Crystal	System	Functional	Remark	Result
monoclinic-phase HfO2 (-111), bare prior to replacing O with 2 Cl (5.3 per square nanometre)	recoil ejection of HfCl2 from the surface, collective outward surface-normal recoil of 19.99 eV on HfCl2 with its co-shared ligands, 4 Hf-O and 2 Cl-Hf substrate bonds, Hf 5.73 Å below the highest atom, 1.31 nm² cell, 0 K, one trajectory, ejecta = kicked atoms and ligands that came along, less those that separated	r²SCAN molecular dynamics	may be off, as the trajectory didn't conserve energy well	restoring force on the departing fragment at 14.58 fs 7.10 eV/Å; restoring force on the departing fragment at 29.61 fs 6.58 eV/Å; restoring force on the departing fragment at 45.84 fs 4.73 eV/Å; restoring force on the departing fragment at 63.32 fs 3.30 eV/Å; restoring force on the departing fragment at 81.05 fs 4.47 eV/Å; restoring force on the departing fragment at 105.89 fs 3.92 eV/Å
initially clean W(110) with 1.2 H atoms added per nm²	recoil ejection of WH from the surface, single trajectory, E_recoil = 10.74 eV, whole-group kick of WH (shared ligands counted) outward along the normal, 10 W-W + 2 H-W anchoring bonds, W depth 1.10 Å below the highest atom, 0.85 nm² cell at 0 K, departing fragment = kicked atoms + attached ligands − anything broken off	r²SCAN molecular dynamics	-	restoring force on the departing fragment at 177.79 fs 1.55 eV/Å; restoring force on the departing fragment at 239.74 fs -0.47 eV/Å; restoring force on the departing fragment at 317.54 fs 0.24 eV/Å